compound; symmetry; case; functional; remark; result
La3Fe2N6; No. 139; keeping the La3V2N6 lattice; SOGGA; -; "near-Fermi-level density of states (DOS, window half-width ≈ 0.4 eV) 0.516 states/eV per atom; DOS spin polarization near E_F -28.83 %; largest atomic spin magnetic moment 1.987 μ_B"
NaNCO; No. 160; under 12 GPa pressure; CHGNet 0.3.0 (machine-learned potential); -; lowest zone-center optical phonon frequency (negative if imaginary) 168.3 cm^-1
ZnBi2; No. 164; -; TPSS; doubtful: the cells may differ in a second way, such as a distortion that only some of them made, so their differences needn't come from the stated change; near-Fermi-level density of states (DOS, window half-width ≈ 0.2 eV) 0.495 states/eV per atom
V3Co2Pt; No. 123; -; rSCAN; -; atomic volume 12 Å³/atom